Simulation summary

r²SCAN predicts that S on C's site at the C core of the Frank partial of vacancy type in SiC [P63mc] (4H polytype, Burgers vector 1/4[0001], line along ⟨11-20⟩, fault plane (0001), lowest core structure found, one defect per 12.3 Å of line) (remark: not checked against measurements) has a Fermi level above the bulk VBM at which the defect at the core changes between charge states +2 and +1 of 0.84 eV, a Fermi level above the bulk VBM at which the defect at the core changes between charge states +1 and 0 of 1.66 eV, a charge transition level ε(+2/+1) in the bulk, relative to the VBM of 2.11 eV and a charge transition level ε(+1/0) in the bulk, relative to the VBM of 2.38 eV.